Simulation summary

Task: estimate the RPBE ΔSCF on r2SCAN+rVV10 geometries result for a surface Ir atom (bonded to 9 Ir, and to C of the adsorbate; 1.3 Å below the adsorbate-free surface's top heavy atom; one of 3 alike) beside reacted hexafluorobutadiene (split into F (on Ir) and C4F5 (on Ir and O)) on Ir(111)-(2×2)-O (θ = 1/4, fcc sites) (adsorbed at an areal density of 0.98/nm²) (remark: its lab check passed, but had no case like this; other products may be lower).
Answer: core-level Ir 4f7/2 binding energy (from the Fermi level, calibrated to one measured line) 60.71 eV and core-level Ir 4f7/2 binding-energy shift (relative to the substrate's own line) -0.10 eV